First-principles data

With r2SCAN+rVV10 with independent particles and HSE06's gap, at 589 nm, we obtain for SrPb2(PF6)F5 [P1, triclinic] (gap: HSE06, wavelength: 589, thickness: 500) an index of refraction at λ = 589 nm (if hν is below the direct bandgap) of 1.63 and a birefringence at 589 nm (if below the direct band gap) of 0.018.
With r2SCAN+D4 with independent particles and HSE06's gap, at 589 nm, we obtain for LiH2PO4·H2O [P1, triclinic] (gap: HSE06, wavelength: 589, thickness: 500) an index of refraction at λ = 589 nm (if hν is below the direct bandgap) of 1.52 and a birefringence at 589 nm (if below the direct band gap) of 0.062.
Calculations on Al3RhO6 [R-3, rhombohedral] (gap: HSE06, wavelength: 589, thickness: 500) with r2SCAN+rVV10 with independent particles and HSE06's gap, at 589 nm yield an index of refraction at λ = 589 nm (if hν is below the direct bandgap) of 2.03 and a birefringence at 589 nm (if below the direct band gap) of 0.004.
With r2SCAN+rVV10 with independent particles and HSE06's gap, at 589 nm, we obtain for LiBeN [P2_1/c, monoclinic] (gap: HSE06, wavelength: 589, thickness: 500) an index of refraction at λ = 589 nm (if hν is below the direct bandgap) of 2.04 and a birefringence at 589 nm (if below the direct band gap) of 0.091.
Calculations on KAs4O6(N3) [P6/mmm, hexagonal] (gap: HSE06, wavelength: 589, thickness: 500) with r2SCAN+rVV10 with independent particles and HSE06's gap, at 589 nm yield an index of refraction at λ = 589 nm (if hν is below the direct bandgap) of 1.95 and a birefringence at 589 nm (if below the direct band gap) of 0.149.
Calculations on rhombohedral BiAlO3 [R3c] (gap: HSE06, wavelength: 589, thickness: 500) with r2SCAN+D4 with independent particles and HSE06's gap, at 589 nm yield an index of refraction at λ = 589 nm (if hν is below the direct bandgap) of 2.37 and a birefringence at 589 nm (if below the direct band gap) of 0.059.
With r2SCAN with independent particles and HSE06's gap, at 589 nm, we obtain for Mg2CoH5 [I4mm] (gap: HSE06, wavelength: 589, thickness: 500) an index of refraction at λ = 589 nm (if hν is below the direct bandgap) of 2.67 and a birefringence at 589 nm (if below the direct band gap) of 0.494.